DFT results

According to HISS, a substitutional Pd atom (PdSi) in diamond cubic silicon (net spin moment: 0 μB for charge 0, 1 μB for charge -1) (remark: the spin is unsure; such values missed their lab check) has a full width at half maximum of the emission band at 0 K for electron capture at charge 0 of 0.12 eV.

At the r²SCAN with semicore states level, a Ga atom (bonded to 4 O at 1.83 to 1.89 Å) (the lower in coupling of 2 such) in amorphous mixed oxide of indium, gallium and zinc in the atomic proportions 1:2:1 (melt-quench model no. 2, without defects) (remark: such values missed their lab check; a learned potential made the glass) shows a NQCC C_Q for Ga-71 of -19.3 MHz.

At the transition-state theory on r²SCAN-D4//PBE0-D3(BJ) level, the gas-phase reaction OsCp2 + H2O → OsCp(OH) + CpH (remark: not checked against measurements; the saddle lies below the separated products; the barrier from the reactants' complex may be much higher) shows a log10 of the effective first-order rate constant in s⁻¹ for 100 Pa of coreactant at 200 °C of -16.8, a log10 of the effective first-order rate constant in s⁻¹ for 100 Pa of coreactant at 300 °C of -13.2 and a log10 of the effective first-order rate constant in s⁻¹ for 100 Pa of coreactant at 400 °C of -10.7.

At the DFT-r2SCAN level, hexagonal ZnO (P63mc) in which Al substitutes for 2.08% of the Zn (dopant concentration 8.8×10²⁰ cm⁻³) (regularly spaced neutral dopants, constrained to the pristine r2SCAN cell) (remark: the same calculation in HSE06 missed its lab check) shows an optical effective mass change with SOC relative to the value without SOC (undoped host, rigid bands, equal electron count) of 0.0 %.

According to DFT-r2SCAN, an O atom (bonded to 3 In and 1 Zn; 2.97 Å from the defect) at an O vacancy (charge +2; the missing O was bonded to 3 In; nearest metals In at 2.2 Å, In at 2.4 Å, In at 2.6 Å, In at 3.2 Å and Zn at 3.3 Å) in non-crystalline In-Zn oxide of metal composition In:Zn = 2:1 (remark: not checked against measurements; a learned potential made the glass; without the cell's charged background, about 0.2 eV higher per unit of positive charge; with the core hole its sign may differ) has an initial-state O 1s binding energy relative to the average for oxygen in the defect-free film of 0.00 eV and a defect-induced initial-state shift in the O 1s binding energy of the same atom of 0.17 eV.

At the r²SCAN+rVV10 level, tetragonal (P42/nmc) ZrO2 doped with La on 6.25% of the cation sites, with compensating vacancies on 1.56% and uncompensated vacancies on 3.12% of the O sites (zero pressure, one Zr30La2O61 SQS) (remark: this method missed its lab check) shows an average low-frequency dielectric constant at constant strain of 45.9, a minimum principal value of the static relative permittivity tensor at fixed strain of 21.2, an intermediate principal low-frequency dielectric constant at constant strain, ionic plus electronic of 47.4 and a maximum principal static dielectric constant, strain-clamped of 69.0.

At the HSE06 ΔSCF on r²SCAN geometries level, an In atom (with a share of the trapped electrons; neighbours O at 2.11, 2.11, 2.26 and 2.42 Å; nearest metal Ga at 2.74 Å; 1.66 Å from the defect) at an O vacancy holding one H (charge -1; as H on metal; the missing O was bonded to 3 In and 1 Ga; nearest metals Ga at 1.3 Å, In at 1.7 Å, In at 2.6 Å, In at 2.6 Å and In at 3.7 Å) in non-crystalline In-Ga oxide of metal composition In:Ga = 3:1 (remark: not checked against measurements; a learned potential made the glass; metals trap two of the electrons, and in HSE06 such forms are almost never as stable as charge +1; without the cell's charged background, about 0.2 eV higher per unit of positive charge) shows an In 3d BE shift vs. mean In BE of the defect-free film of -0.70 eV.

At the HSE06-D3(BJ)//r²SCAN+rVV10 level, the reaction SiH4(g) → SiH3* + H* (dissociative adsorption; SiH3 goes to the P atom and H to the Ge atom) at the two atoms of one dimer (bare Ge and bare P) on clean Ge(001)-2×1 (2.56 nm² cell) (remark: r2SCAN+rVV10 missed its lab check on barriers; its electronic state is in doubt) shows an activation energy from the adsorbed state of 0.55 eV, a TS energy vs. separated reactants of 0.00 eV and an overall reaction barrier, maximum energy rise from any state to a subsequent state of 0.55 eV.

According to ωB97M-V//ωB97X-D3(BJ), the gas-phase dissociative electron attachment e⁻ + Hf(tBu)Cl3 → Hf(tBu)Cl2⁻ + Cl (remark: not checked against measurements) has a 0 K thermochemical threshold energy of 4.47 eV.

At the r²SCAN+rVV10 level, a Cl atom (bonded to Si, and to Mo of the surface; one of 3 alike) of intact adsorbed SiCl4 on bare Mo(110) (coverage 0.89 per nm²) (remark: at best metastable, as a reacted form is lower) shows a length of the Cl–Si bond of 2.05 angstrom, an adsorbate–surface Cl–Mo bond length of 2.75 angstrom and a perpendicular height above the outermost heavy atom of the adsorbate-free substrate of 2.8 angstrom.

At the r²SCAN+rVV10 level, La-doped layered hexagonal Al0.75Sc0.25N (8.33% of cation sites, layers held flat) (in-plane lattice fixed to that of wurtzite (0001) at +2% biaxial strain, one Al32Sc12La4N48 special quasirandom structure) shows a V/N_cation of 22.35 Å3, a c/a lattice parameter ratio of 1.363 and a mean biaxial stress (tension positive) of -13.4 GPa.

According to transition-state theory on rev-vdW-DF2//r²SCAN+rVV10, aniline adsorbed on a-Si3N4 with an areal density of 4.3 per nm² for NH2 and 4.3 per nm² for NH (supercell area of 1.16 nm²) (remark: not checked against measurements; one patch of a glass that a learned potential made; the reference surface relaxed to a lower form; the slab has a lower form) has an Arrhenius desorption activation energy of the intact molecule at 250 °C of 0.71 eV, a log10 of the molecular desorption rate constant in s⁻¹ at 150 °C of 8.7, a log10 of the molecular desorption rate constant in s⁻¹ at 250 °C of 10.3, a log10 of the molecular desorption rate constant in s⁻¹ at 350 °C of 11.4 and a log10 of the molecular desorption rate constant in s⁻¹ at 450 °C of 12.1.